Computed values

- amorphous In-Ga oxide (In:Ga = 1:1), O atom (bonded to 1 In and 2 Ga; 2.84 Å from the defect) at an O vacancy holding one H (charge -1; as H on metal; the missing O was bonded to 3 In; nearest metals In at 1.7 Å, In at 1.9 Å, In at 2.4 Å, Ga at 3.4 Å and In at 3.4 Å): HSE06 on r2SCAN geometries (remark: such values missed their lab check; a learned potential made the glass; metals trap two of the electrons, and in HSE06 such forms are almost never as stable as charge +1) oxygen-17 quadrupolar coupling C_Q 5.98 MHz